{"compound": "TON-type SiO2 with 12 CF2 bridges", "method": "PBE-D4", "bulk modulus K [GPa]": 44.6, "relative static permittivity εr(0)": 3.98, "−ΔE_ads(H2O) [kJ/mol]": 30.1}